Simulation summary

Ta3Ni2Si (space group Fd-3m) by DFT (PBEsol) (remark: doubtful: the average over energy may be far from the value at the Fermi level itself, and can even change the other way) → density of states within about 0.4 eV of the Fermi energy 0.835 states/eV per atom
ordered Ta<sub>0.5</sub>Nb<sub>0.5</sub>WSe<sub>4</sub> (space group P-6m2) by DFT (PBE) → density of states within about 0.4 eV of the Fermi energy 0.371 states/eV per atom
PdNi7Ge4Si4 (space group Pm), +1.6% uniaxial strain along [001] by r2SCAN+SOC → density of states within about 0.4 eV of the Fermi energy 0.301 states/eV per atom
ordered Hf<sub>1.5</sub>Ti<sub>0.5</sub>NbN<sub>3</sub> (space group C2/m), ε_[001] = +3%, uniaxial by r2SCAN meta-GGA → density of states within about 0.4 eV of the Fermi energy 0.349 states/eV per atom, energy relative to the unstrained structure 10.57 meV per atom, uniaxial stress σ (positive in tension) 10.36 GPa
ordered Ta<sub>0.5</sub>Nb<sub>0.5</sub>C (space group P-6), ε_[0001] = +2.25%, uniaxial by r2SCAN meta-GGA → density of states within about 0.4 eV of the Fermi energy 0.476 states/eV per atom
SrAl<sub>3</sub>Ga (space group F222) by DFT (PBE) → density of states within about 0.4 eV of the Fermi energy 0.262 states/eV per atom
Si<sub>7</sub>Ge<sub>3</sub>Sn<sub>4</sub> (space group R3m), (10-10) plane strained biaxially by +3%, remaining dimensions unchanged by DFT (PBEsol) → density of states within about 0.4 eV of the Fermi energy 0.145 states/eV per atom, energy relative to the unstrained structure 20.03 meV per atom, average in-plane normal stress (+ tensile, − compressive) 4.092 GPa
Zr3VN4 (space group Pm-3m) by PW91 → density of states within about 0.4 eV of the Fermi energy 0.281 states/eV per atom, largest atomic spin magnetic moment 1.847 μB
defect pyrochlore CsW<sub>2</sub>O<sub>6</sub>, (001) plane strained biaxially by +3% by DFT (PBEsol) (remark: doubtful: the average over energy may be far from the value at the Fermi level itself, and can even change the other way) → density of states within about 0.4 eV of the Fermi energy 0.504 states/eV per atom
HfZr<sub>2</sub>Ti<sub>3</sub>N<sub>6</sub> (space group Cm), (001) plane strained biaxially by +1.5% by optB88-vdW → density of states within about 0.4 eV of the Fermi energy 0.396 states/eV per atom
WMo7N8 (space group P-6m2), -3% uniaxial strain along [1-100], other dimensions held by r2SCAN meta-GGA (remark: doubtful: the average over energy may be far from the value at the Fermi level itself, and can even change the other way) → density of states within about 0.4 eV of the Fermi energy 0.346 states/eV per atom
Pd<sub>9</sub>Al<sub>2</sub>Ge (space group P-3m1) by vdW-DF2 (remark: doubtful) → density of states within about 0.4 eV of the Fermi energy 0.571 states/eV per atom
Hf<sub>7</sub>NbN<sub>8</sub> (space group C2/m) by DFT (PBEsol) → density of states within about 0.4 eV of the Fermi energy 0.320 states/eV per atom
Ta<sub>3</sub>FeS<sub>6</sub> (space group P6<sub>3</sub>22), ε_[0001] = -1.5%, uniaxial by DFT (PBEsol) → density of states within about 0.4 eV of the Fermi energy 0.361 states/eV per atom, spin polarization near E<sub>F</sub> 2.47 %, largest atomic spin magnetic moment 0.309 μB, energy relative to the unstrained structure 2.236 meV per atom, uniaxial stress σ (positive in tension) -2.868 GPa
In8WSSe6 (space group P3m1) by r2SCAN+rVV10 → density of states within about 0.4 eV of the Fermi energy 0.232 states/eV per atom
ScRe<sub>6</sub>Sn<sub>6</sub> (space group P6/mmm), at the lattice parameters of ScMn<sub>6</sub>Sn<sub>6</sub> by r2SCAN meta-GGA → density of states within about 0.4 eV of the Fermi energy 0.756 states/eV per atom
ZrRe<sub>2</sub> (space group P6<sub>3</sub>/mmc) by DFT (PBE) → density of states within about 0.4 eV of the Fermi energy 0.946 states/eV per atom
L12 Pt<sub>3</sub>Mn, spin polarisation off by DFT (PBEsol) → density of states within about 0.4 eV of the Fermi energy 1.868 states/eV per atom, energy referenced to the solution from a ferromagnetic initial guess 1297 meV per Mn atom
MoP (space group P6<sub>3</sub>/mmc) by DFT (PBEsol) → density of states within about 0.4 eV of the Fermi energy 0.427 states/eV per atom
RuNi<sub>3</sub>Si<sub>8</sub> (space group P4/mmm) by DFT (PBEsol) (remark: doubtful) → density of states within about 0.4 eV of the Fermi energy 0.252 states/eV per atom
HfWO<sub>4</sub> (space group Pc) by DFT (PBE) → density of states within about 0.4 eV of the Fermi energy 0.364 states/eV per atom
CsNiAs<sub>2</sub>Te<sub>7</sub> (space group C2) by r2SCAN meta-GGA → density of states within about 0.4 eV of the Fermi energy 0.445 states/eV per atom
ZrWS<sub>4</sub> (space group Pc) by r2SCAN meta-GGA → density of states within about 0.4 eV of the Fermi energy 0.383 states/eV per atom
Sn<sub>2</sub>Si<sub>4</sub>C<sub>5</sub>Ge (space group P3m1), (10-10) plane strained biaxially by +1.2% by r2SCAN meta-GGA → density of states within about 0.4 eV of the Fermi energy 0.116 states/eV per atom, energy relative to the unstrained structure 4.256 meV per atom, average in-plane normal stress (+ tensile, − compressive) 4.184 GPa